* SrMg2Bi2 (1 1 0) surface (space group C2/m), d_slab = 9.0 Å: r2SCAN+D4 calculated min. direct gap 1.152 eV